{"formula": "MnCoPd2Fe8", "sg": "No. 107", "xc": "GGA-PBEsol", "electronic density of states near the Fermi level (within about 0.4 eV) [states/eV per atom]": 1.012, "spin polarisation of the electronic states near the Fermi level [%]": -6.16, "largest on-site spin moment [Bohr magnetons]": 3.311}
{"formula": "V2TiReS8", "sg": "No. 25", "case": "Pmm2 order with 57% unlike pairs", "xc": "rVV10", "electronic density of states near the Fermi level (within about 0.4 eV) [states/eV per atom]": 0.289, "spin polarisation of the electronic states near the Fermi level [%]": 33.96, "largest on-site spin moment [Bohr magnetons]": 0.796}